DFT results

Formula; Symmetry; Case; Theory; Result
TlYTe4; P4/mcc; (111) surface; r2SCAN+rVV10; surface energy γ 0.49 J/m2
NbAu3Te4; P-43m; temperature: 300; r2SCAN+rVV10; "largest eigenvalue of κ_lat (r2SCAN, phonon BTE, T = 300 K) 2.64 W/mK; isotopically pure average lattice thermal conductivity at 300 K (r2SCAN, BTE) 2.65 W/mK; four-phonon scattering fraction for heat-carrying modes at 300 K from the Boltzmann transport equation with r2SCAN 22.0 %; r2SCAN BTE mean free path Λ50 at 50% thermal conductivity accumulation at 300 K 155.8 nm; κph,a (300 K, r2SCAN BTE) 2.64 W/mK; κph(300 K) parallel to b from the Peierls–Boltzmann equation at the r²SCAN level 2.64 W/mK"
Sc4As3Te; Cmmm; -; DFT-r2SCAN; ΔHf -1.54 eV/atom
HgPoS2(0001) surface; R-3m; -; r2SCAN+rVV10; surface energy γ 0.19 J/m2
Cs2CdSiSe4; C2/c; -; r2SCAN+rVV10; net spin moment 0.00 μB/atom
HgAg3PO4; P2; -; HSEsol; theoretical E_gap 0.15 eV
Nb4MgLi2O8(001) surface; P2/m; -; DFT-r2SCAN; surface energy γ 1.12 J/m2
Ni3CuO6; Cmmm; -; DFT-r2SCAN; average volume per atom 9.1 Å3/atom